DFT results

La-Hg-Sn compound La3Hg2Sn4 (C2/m) by r²SCAN -> ⟨d⟩ from the Hg site to its 3 NNs 2.867 angstrom